Computed values

When a rearranged form of fluorinated hexagonal La2O3(0001), with F, after adsorbing 1.7 HF per nm² (1.20 nm² cell) is calculated with r2SCAN+rVV10 (remark: a rebuilt layer, which a real surface needn't reach), the mean q_Bader of added F (bound to 4 La, at least one of them > 0.6 Å above the F) is -0.81 e and the average d(F–La) (added F bound to 4 La, one or more of which sit over 0.6 Å above it) is 2.550 Å. When HCl-exposed hydroxylated m-ZrO2(001) (starting surface 7.5 bridging OH/nm², HCl uptake 7.5 per nm²) (periodic surface cell, 1.07 nm² in area) is calculated with r2SCAN+rVV10 (remark: a rebuilt layer, which a real surface needn't reach), the mean Bader charge of added H bonded to 1 O is 0.64 e and the average H–O distance for added H with 1 bonded O neighbours is 0.996 Å. When pristine a-Al2O3 after substitution of S for 7.2 O/nm² (periodic surface cell, 1.11 nm² in area) is calculated with r2SCAN+rVV10 (remark: a rebuilt layer, which a real surface needn't reach; one patch of a glass that a learned potential made), the mean Bader charge of added S bonded to 2 Al is -1.54 e and the average S–Al distance for added S with 2 bonded Al neighbours is 2.190 Å. When initially bare Ir(100), after adsorbing 6.8 F per nm² (1.18 nm² cell) is calculated with r2SCAN+rVV10, the mean Bader charge of added F bonded to 2 Ir is -0.58 e and the average F–Ir distance for added F with 2 bonded Ir neighbours is 2.079 Å. We ran r2SCAN+rVV10 on Ge(100)-(2×1), with one H on each dimer atom, after adsorbing 2.3 HF per nm² (1.28 nm² cell) (remark: a rebuilt layer, which a real surface needn't reach) and found that its mean Bader charge of added H bonded to 1 Ge is -0.31 e and its average H–Ge distance for added H with 1 bonded Ge neighbours is 1.536 Å. We ran r2SCAN+rVV10 on bare ZrN(100) following sulfur adsorption, 4.8 × 10¹⁴ cm⁻² S added (periodic surface cell, 0.84 nm² in area) (remark: a rebuilt layer, which a real surface needn't reach) and found that its mean Bader charge of added S bonded to 2 Zr is -1.05 e and its average S–Zr distance for added S with 2 bonded Zr neighbours is 2.505 Å. We ran r2SCAN+rVV10 on initially bare Si(111), with adatoms and rest atoms (2×2), after adsorbing 1.3 I per nm² (1.53 nm² cell) (remark: a rebuilt layer, which a real surface needn't reach) and found that its mean Bader charge of added I bonded to 1 Si is -0.54 e and its average I–Si distance for added I with 1 bonded Si neighbours is 2.485 Å. When α-quartz SiO2(10-10) with 7.6 vicinal silanols per nm², after replacing 2.3 OH per nm² by Cl (1.31 nm² cell) is calculated with r2SCAN+rVV10, the mean Bader charge of added Cl bonded to 1 Si is -0.77 e and the average Cl–Si distance for added Cl with 1 bonded Si neighbours is 2.048 Å. We ran r2SCAN+rVV10 on initially bare bixbyite Y2O3(111), after replacing 3.1 O per nm² by 2 Br each (1.94 nm² cell) (remark: a rebuilt layer, which a real surface needn't reach) and found that its mean Bader charge of added Br bonded to 3 Y is -0.73 e and its average Br–Y distance for added Br with 3 bonded Y neighbours is 2.939 Å. We ran r2SCAN+rVV10 on a GaAs(110) slab with 4.4 HCl per nm² adsorbed on its originally bare surface (periodic surface cell, 1.35 nm² in area) and found that its mean Bader charge of added Cl bonded to 1 Ga is -0.60 e and its average Cl–Ga distance for added Cl with 1 bonded Ga neighbours is 2.171 Å. When the initially bare β-Si3N4(10-10) surface at an adsorbed H coverage of 13.6 nm⁻² (periodic surface cell, 1.32 nm² in area) is calculated with r2SCAN+rVV10 (remark: a rebuilt layer, which a real surface needn't reach), the mean Bader charge of added H bonded to 1 Si is -0.72 e and the average H–Si distance for added H with 1 bonded Si neighbours is 1.482 Å. We ran r2SCAN+rVV10 on a restructured amorphous Ta2O5 surface bearing OH groups following uptake of 4.7 HCl per nm² (periodic surface cell, 1.27 nm² in area) (remark: a rebuilt layer, which a real surface needn't reach; one patch of a glass that a learned potential made; the starting surface has a lower form) and found that its mean Bader charge of added Cl bonded to 1 Ta is -0.63 e and its average Cl–Ta distance for added Cl with 1 bonded Ta neighbours is 2.410 Å. When bare InP(110) following oxygen adsorption, 16.3 × 10¹⁴ cm⁻² O added (periodic surface cell, 1.47 nm² in area) is calculated with r2SCAN+rVV10 (remark: a rebuilt layer, which a real surface needn't reach), the mean Bader net atomic charge of added oxygen atoms bonded to 1 indium and 1 phosphorus is -1.47 e, the mean d(O–P) for added O coordinated to 1 In and 1 P is 1.534 Å and the mean O–In interatomic distance for added O bonded to 1 In and 1 P is 2.078 Å.